Calculated properties

B20 RuGe [#198], (111) surface plane, terminated by Ge over 3 Ru | r2SCAN meta-GGA | work function: 4.91 eV
orthorhombic strontium titanium oxide Sr4Ti4O11 [#38], (111) surface plane, terminated by Sr2O5 over 2 Ti | r2SCAN meta-GGA | work function: 2.99 eV
rhombohedral copper gallium ditelluride [#160], (10-11) surface plane, terminated by a half layer of Te over Ga | r²SCAN+rVV10 | work function: 4.14 eV
tetragonal yttrium zirconium nitride YZr4N4 [#87], (110) surface plane, terminated by a half layer of Y over ZrN | r2SCAN meta-GGA | work function: 2.52 eV
rhombohedral intermetallic Ta2CoAl3 [#166], (01-12) surface plane, terminated by a half layer of Al over Ta | r2SCAN meta-GGA | work function: 4.27 eV
monoclinic zirconium phosphide Zr7P4 [#12], (100) surface plane, terminated by Zr over Zr and ZrP | r2SCAN meta-GGA | work function: 3.41 eV
LaRh6Ge4 [P-6m2], (0001) surface, ending in LaRh3Ge over Rh3Ge3 | r2SCAN meta-GGA | work function: 3.69 eV
tetragonal intermetallic Ca4YIn5 [#123], (100) surface plane, terminated by In (out of 5 In) over Ca4Y | r2SCAN meta-GGA | work function: 3.34 eV
orthorhombic intermetallic Sr2Pt2Cd [#71], (001) surface plane, terminated by Sr over Pt2Cd | r2SCAN meta-GGA | work function: 2.26 eV
Sc3As2 [Pnma], (001) surface, ending in half a plane of As over Sc, Sc, As, Sc, Sc, As, Sc, Sc, 2 As, Sc and Sc | r2SCAN meta-GGA | work function: 3.68 eV
tetragonal intermetallic NiPt8 [#139], (100) surface plane, terminated by NiPt2 over 3 Pt | r2SCAN meta-GGA | work function: 4.97 eV
cubic barium tantalum oxide Ba3Ta4O12 [#229], (310) surface plane, terminated by O (out of 4 O) over BaTa2O2 | r2SCAN meta-GGA | work function: 2.30 eV
monoclinic Ti4Ge3Si [#11], (014) surface plane, terminated by Ti4Ge3Si over Ti4Ge3Si | r2SCAN meta-GGA | work function: 4.37 eV
hexagonal intermetallic CaYPd4In2 [#187], (10-10) surface plane, terminated by 2 In over YPd2 | r2SCAN meta-GGA | work function: 3.92 eV
monoclinic rhodium iridium boride RhIr5B4 [#12], (001) surface plane, terminated by a half layer of Ir over Ir and B | r2SCAN meta-GGA | work function: 4.96 eV
tetragonal lanthanum nickel oxide La16Ni8O33 [#82], (101) surface plane, terminated by Ni4O4 over O and O | r2SCAN meta-GGA | work function: 4.04 eV